First-principles data

Crystal & Symmetry & System & Theory & Remark & Principal component of A(¹⁷O) with the smallest absolute value [MHz] & ¹⁷O A-tensor eigenvalue of intermediate magnitude [MHz] & Principal component of A(¹⁷O) with the largest absolute value [MHz] & Core spin-polarisation contribution to A$_{iso}$(¹⁷O) [MHz] \\
\hline
α-quartz SiO$_{2}$ & P3$_{2}$21 & $\mathrm{Va_{Si}}$, charge -3, spin 1/2, about C1 symmetry, nucleus: O with 2 Si at 1.59 to 1.65 Å, 4.97 Å from the atom with the most spin & DFT-HSE06 & HSE06, which gave the structure, may spread the hole too far & -8.96 & -9.04 & -15.1 & 1.34 \\
corundum (Al$_{2}$O$_{3}$) & - & $\mathrm{N_{O}}$-$\mathrm{H_{i}}$ associate, charge +1, spin 1/2, about C1 symmetry, nucleus: O with 4 Al at 1.87 to 1.99 Å, 2.55 Å from the atom with the most spin & DFT-HSE06 & - & -4.31 & -4.40 & -48.3 & 11.9 \\
monoclinic HfO2 & P21/c & Fe on Hf's site, charge -1, spin 5/2, about C1 symmetry, nucleus: O with 3 Hf at 2.13 to 2.24 Å and 1 Fe at 2.17 Å, 2.17 Å from the atom with the most spin & DFT-HSE06 & - & -5.96 & -6.57 & -12.8 & 1.78 \\